DFT-LDA run on Ag3PSe4 [P-43m] finished: heat of formation = 0.08 eV/atom
MACE-MPA-0 (machine-learned potential) run on Ir2Ni4In2BC [#139] finished: compression modulus = 172 GPa
hybrid DFT (HSE06) run on Ca4P2ClI [#166] finished: c13 = 18.40 GPa, c33 = 55.13 GPa, c44 = 17.09 GPa, VRH Poisson's ratio = 0.251, v_L (polycrystal) = 4.751 km/s, S-wave velocity of the polycrystalline material = 2.740 km/s
hybrid DFT (HSE06) run on Ta2RhRu [P4/mmm] (remark: without LO-TO splitting) finished: highest phonon wavenumber at q = 0 (without LO–TO splitting) = 175 1/cm
DFT (PBEsol) run on Cu2InGaSe2S2 [Fmm2] (remark: without LO-TO splitting) finished: highest phonon wavenumber at q = 0 (without LO–TO splitting) = 324 1/cm
SG4 run on La3Bi2Se [Immm], on the lattice of La3Bi2Te finished: density of states within about 0.2 eV of the Fermi energy = 0.390 states/eV per atom
hybrid DFT (HSE06) run on ZrAgSn [P63mc] finished: theoretical energy gap = 0.00 eV
DFT (r2SCAN) run on Ca2Cd3Se4Te [#8], +2.25% uniaxial deformation along [100] finished: lowest q = 0 optical phonon frequency ν_opt (minus sign if imaginary) = 33.84 1/cm
DFT (r2SCAN) run on MgAuZn2 intermetallic [#119] finished: product of resistivity and electron mean free path, averaged over directions = 10.95 10⁻¹⁶ Ω m², basal-plane ρλ = 10.32 10⁻¹⁶ Ω m², (ρλ)_c = 12.45 10⁻¹⁶ Ω m², VRH Poisson's ratio = 0.369, v_L (polycrystal) = 3.725 km/s, S-wave velocity of the polycrystalline material = 1.696 km/s
DFT (PBEsol) run on Zn2Ge2Bi3As [C2] finished: heat of formation = 0.12 eV/atom
hybrid DFT (HSE06) run on copper scandium oxide (CuSc2O) [#160] finished: theoretical energy gap = 0.00 eV
DFT (PBEsol) run on YCuZnAl [R3m] (remark: without LO-TO splitting) finished: highest phonon wavenumber at q = 0 (without LO–TO splitting) = 328 1/cm
r2SCAN+D4 run on CaMgZn2Al [I-4m2] finished: volume = 20.4 Å³ per atom
DFT (r2SCAN) run on ruthenium rhodium lead oxide (RuRhPbO6) [#149], external pressure of 8 GPa finished: density of states within about 0.2 eV of the Fermi energy = 0.363 states/eV per atom, spin polarization near E_F = -42.95 %, maximum local spin moment = 1.513 Bohr magnetons
DFT (PBEsol) run on calcium palladium germanide (Ca2PdGe) [#38] finished: volume = 24.4 Å³ per atom
DFT (r2SCAN) run on scandium cobalt iridium boride (Sc2Co5IrB4) [#65] finished: density of states within about 0.4 eV of the Fermi energy = 0.489 states/eV per atom, highest zone-center phonon frequency of the computed cell = 755.1 1/cm